| Compound | Space group | Case | Method | Result | measured |
|---|---|---|---|---|---|
| Sc₅N₄ | #166 | - | r²SCAN | theoretical density 4.01 g/cm3; E_compound − E_competing phases 16 meV per atom; cohesive energy 6.31 eV per atom; total DOS at the Fermi energy 0.28 per eV per atom | - |
| MnIBr | #156 | - | r2SCAN+rVV10 | theoretical density 4.85 g/cm3; E_compound − E_competing phases 18 meV per atom; cohesive energy 3.13 eV per atom | - |
| CrB-type SrSi | Cmcm | - | GGA-PBE | theoretical density 3.46 g/cm3; E_compound − E_competing phases -69 meV per atom; cohesive energy 3.56 eV per atom; total DOS at the Fermi energy 0.36 per eV per atom | density 3.47 g/cm³ (CrB type (CaSi isotype), single crystal, X-ray density) |
| ZnPtCa₂ | #38 | - | r²SCAN | theoretical density 5.81 g/cm3; E_compound − E_competing phases 11 meV per atom; cohesive energy 3.53 eV per atom; total DOS at the Fermi energy 0.51 per eV per atom | - |
| Mn₃AsN | #115 | - | r²SCAN | theoretical density 6.09 g/cm3; cohesive energy 3.92 eV per atom; total DOS at the Fermi energy 0.13 per eV per atom | - |
| Li₂SiAs₂ | #19 | - | r²SCAN | theoretical density 3.32 g/cm3; cohesive energy 3.25 eV per atom | - |
| KMg2Sb2 | P-3m1 | no spin | r²SCAN | theoretical density 3.34 g/cm3; cohesive energy 2.39 eV per atom; total DOS at the Fermi energy 0.76 per eV per atom | - |
| ZrSc₂As₂Se₂ | #14 | - | r2SCAN+rVV10 | theoretical density 5.11 g/cm3; E_compound − E_competing phases 58 meV per atom; cohesive energy 5.30 eV per atom; total DOS at the Fermi energy 0.10 per eV per atom | - |